Computed values

LAK ΔSCF on r2SCAN geometries run on amorphous 2:1:2 indium-gallium-zinc oxide, nearest metal to an H on metal at an O vacancy holding one H (charge -1; with two electrons trapped on metals) (remark: not checked against measurements; a learned potential made the glass; most sites may ionize in a larger cell; some sites aren't minima in HSE06; some sites include a lasting rearrangement of the glass; most sites are probably less stable than at charge +1) finished: intersite spread in the chemical shift of the In 3d photoelectron binding energy (1σ, restricted to the 5 sites where that atom is In) = 0.19 eV